DD-PBE0 on HSE06 geometries predicts that the Na(i)-C(O) associate in low quartz (O2Si) (charge 0, spin 1/2, about C1 symmetry, nucleus: Si with 3 O at 1.60 to 1.65 Å and 1 C at 1.85 Å, part of the defect, 1.85 Å from the atom with the most spin) (remark: the isotropic part lacks core polarization) has an isotropic ²⁹Si hyperfine coupling a of 46.0 MHz and an axial ²⁹Si hyperfine coupling b (A∥ = a + 2b) of -1.35 MHz.
r²SCAN on HSE06 geometries predicts that the Cl(C)-C(Si) associate in 4H-CSi (space group P6_3mc, no. 186) (4H polytype, charge +2, spin 1/2, on the hexagonal site of Si and the quasi-cubic site of C, about Cs symmetry, nucleus: Si with 4 C at 1.87 to 1.91 Å, 2.61 Å from the atom with the most spin, mean of 2 alike) (remark: the isotropic part lacks core polarization) has an isotropic ²⁹Si hyperfine coupling a of -58.8 MHz and an axial ²⁹Si hyperfine coupling b (A∥ = a + 2b) of -3.58 MHz.
r²SCAN on HSE06 geometries gives the V(O)-F(O) associate in zircon-type O4SiZr (charge 0, spin 1/2, about Cs symmetry, nucleus: Si with 2 O at 1.68 Å, with the most spin) (remark: this charge is never the stable one; the isotropic part lacks core polarization) an isotropic ²⁹Si hyperfine coupling a of -35.2 MHz and an axial ²⁹Si hyperfine coupling b (A∥ = a + 2b) of -48.4 MHz.
PBEsol on HSE06 geometries gives Zn on Si's site next to interstitial Ni in diamond cubic Si (space group Fd-3m) (charge -1, spin 1/2, about Cs symmetry, nucleus: Si with 1 Ni at 2.32 Å, 3 Si at 2.33 to 2.36 Å and 1 Zn at 2.52 Å, 2.32 Å from the atom with the most spin, mean of 2 alike) (remark: the isotropic part lacks core polarization) an isotropic ²⁹Si hyperfine coupling a of -28.1 MHz and an axial ²⁹Si hyperfine coupling b (A∥ = a + 2b) of -13.8 MHz.
r²SCAN on HSE06 geometries gives Si(P) in zinc-blende InP (space group F-43m, no. 216) (charge 0, spin 1/2, about Cs symmetry, nucleus: Si with 4 In at 2.55 to 2.65 Å, part of the defect and with the most spin) (remark: sensitive to the k-mesh; the isotropic part lacks core polarization) an isotropic ²⁹Si hyperfine coupling a of -18.6 MHz and an axial ²⁹Si hyperfine coupling b (A∥ = a + 2b) of -25.8 MHz.
DD-PBE0 on HSE06 geometries gives Au(Si) in zinc-blende GeSi (an ordered alloy, charge +1, spin 1, about C1 symmetry, nucleus: Si with 4 Ge at 2.39 to 2.40 Å, 3.96 Å from the atom with the most spin) (remark: the ground state is unsure; the isotropic part lacks core polarization) an isotropic ²⁹Si hyperfine coupling a of -4.06 MHz and an axial ²⁹Si hyperfine coupling b (A∥ = a + 2b) of -1.97 MHz.
HSE gives the P(Si)-Hf(Si) associate in beta-N4Si3 (charge 0, spin 1/2, about C1 symmetry, nucleus: Si with 4 N at 1.73 to 1.74 Å, 4.61 Å from the atom with the most spin) (remark: this charge is never the stable one; the isotropic part lacks core polarization) an isotropic ²⁹Si hyperfine coupling a of -62.3 MHz and an axial ²⁹Si hyperfine coupling b (A∥ = a + 2b) of -3.90 MHz.
r²SCAN on HSE06 geometries gives the V(P)-Si(Ga) associate in zinc-blende GaP (space group F-43m, no. 216) (charge +1, spin 1/2, about Cs symmetry, nucleus: Si with 3 P at 2.29 Å, part of the defect and with the most spin) (remark: this charge is never the stable one; the isotropic part lacks core polarization) an isotropic ²⁹Si hyperfine coupling a of -639 MHz and an axial ²⁹Si hyperfine coupling b (A∥ = a + 2b) of -37.6 MHz.
HSE gives N on O's site next to N on O's site in Si2N2O (space group Cmc21) (charge -1, spin 1/2, about Cs symmetry, nucleus: Si with 1 O at 1.62 Å and 3 N at 1.72 Å, 4.17 Å from the atom with the most spin, mean of 2 alike) (remark: this charge is never the stable one; the isotropic part lacks core polarization) an isotropic ²⁹Si hyperfine coupling a of -4.89 MHz and an axial ²⁹Si hyperfine coupling b (A∥ = a + 2b) of -0.66 MHz.
DD-PBE0 on HSE06 geometries gives the Si(Ga)-C(O) associate in monoclinic Ga2O3 (charge 0, spin 1/2, on the Ga site with 4 O at a mean 1.84 Å and the O site with 3 Ga at a mean 1.87 Å, about C1 symmetry, nucleus: Si with 3 O at 1.67 to 1.68 Å and 1 C at 1.77 Å, part of the defect, 1.77 Å from the atom with the most spin) (remark: the isotropic part lacks core polarization) an isotropic ²⁹Si hyperfine coupling a of 47.0 MHz and an axial ²⁹Si hyperfine coupling b (A∥ = a + 2b) of -2.36 MHz.
r²SCAN on HSE06 geometries gives the V(Al)-Si(Al) associate in sapphire (Al2O3) (charge -1, spin 1/2, about C1 symmetry, nucleus: Si with 6 O at 1.75 to 1.88 Å, part of the defect, 7.92 Å from the atom with the most spin) (remark: the isotropic part lacks core polarization) an isotropic ²⁹Si hyperfine coupling a of 0.31 MHz and an axial ²⁹Si hyperfine coupling b (A∥ = a + 2b) of -0.09 MHz.
PBEsol on HSE06 geometries gives Si on Al's site next to interstitial N in wurtzite AlN (space group P63mc) (charge -1, spin 1/2, about C1 symmetry, nucleus: Si with 4 N at 1.71 to 1.85 Å, part of the defect and with the most spin) (remark: this charge is never the stable one; the isotropic part lacks core polarization) an isotropic ²⁹Si hyperfine coupling a of -315 MHz and an axial ²⁹Si hyperfine coupling b (A∥ = a + 2b) of -24.7 MHz.